| crystal | space group | system | method | largest displacement magnitude among host-lattice atoms [angstrom] |
|---|---|---|---|---|
| Sc4Sn3 | #220 | neutral scandium self-interstitial, 28-atom simulation cell | r2SCAN | 0.250 |
| TiNbGaC | #187 | neutral carbon self-interstitial, 32-atom simulation cell | r2SCAN | 0.153 |
| GaAl6As7 | #119 | neutral lithium in an interstitial position, 28-atom simulation cell | r2SCAN | 0.090 |
| V8Ni | #139 | neutral vanadium vacancy (8-fold site), 27-atom simulation cell | r2SCAN | 0.140 |
| Zr2PtGa3 | #194 | neutral boron in an interstitial position, 36-atom simulation cell | r2SCAN | 0.557 |
| dipalladium silicide | #129 | neutral palladium vacancy (9-fold site), 24-atom simulation cell | r2SCAN | 0.139 |
| Fe3Co2Ni7 | #38 | neutral carbon in an interstitial position, 24-atom simulation cell | PBEsol | 0.101 |
| KH3Cu2S2O10 | #12 | neutral copper self-interstitial, 36-atom simulation cell | r2SCAN | 1.251 |
| SrCoSeO6 | #149 | neutral cobalt self-interstitial, 27-atom simulation cell | r2SCAN | 0.235 |
| Ba5Ca | #123 | neutral calcium self-interstitial, 24-atom simulation cell | r2SCAN | 1.716 |
| CsSnGaF6 | P1 | neutral F interstitial, 27-atom cell | PBEsol | 0.266 |
| Mg4Au3Bi | #166 | neutral boron in an interstitial position, 32-atom simulation cell | r2SCAN | 1.156 |
| Cd7HgS7Se | #160 | neutral copper in an interstitial position, 48-atom simulation cell | r2SCAN | 0.231 |
| TlMnVBr6 | #149 | neutral hydrogen in an interstitial position, 27-atom simulation cell | r2SCAN | 0.700 |
| BaZnIn3 | #107 | neutral boron in an interstitial position, 25-atom simulation cell | r2SCAN | 0.824 |
| HfZr2O | #52 | neutral zirconium self-interstitial, 32-atom simulation cell | r2SCAN | 0.488 |
| chromium dinitride | #194 | neutral oxygen in an interstitial position, 54-atom simulation cell | r2SCAN | 0.478 |
| MgLa2Au3Ga4 | P-4m2 | neutral Mg interstitial, 30-atom cell | r2SCAN | 0.666 |
| Sc3Ni7B2 | #12 | neutral nickel vacancy (12-fold site), 36-atom simulation cell | r2SCAN | 0.457 |
| RbBeCl3 | C2/m | neutral H interstitial, 30-atom cell | HSE06 | 0.491 |
| TiMo8 | I4/mmm | neutral H interstitial, 27-atom cell | r2SCAN | 0.067 |
| Ti2NbZn | #139 | neutral nitrogen in an interstitial position, 36-atom simulation cell | r2SCAN | 0.156 |
| Mn2CrGeS6 | #146 | neutral lithium in an interstitial position, 30-atom simulation cell | r2SCAN | 0.163 |
| Ga3AlAs2Sb2 | #6 | neutral antimony self-interstitial, 32-atom simulation cell | r2SCAN | 1.987 |